{"compound": "a regular Si-Si bond with added H and OH near the interface of SiO2 on Si(001) (model 2)", "system": "1.9 Å into the Si from interface 1", "method": "HISS", "remark": "one site in one model; a lower structure may be missing; not checked against measurements", "binding energy (positive if bound) relative to a free H atom and a free OH radical (charge 0 before and after) [eV]": 6.06, "binding energy (positive if bound) relative to a free H atom and a free OH radical (Fermi level at the VBM of Si) [eV]": 6.06, "binding energy (positive if bound) relative to a free H atom and a free OH radical (Fermi level at mid-gap of Si) [eV]": 6.06, "binding energy (positive if bound) relative to a free H atom and a free OH radical (Fermi level at the CBM of Si) [eV]": 6.06}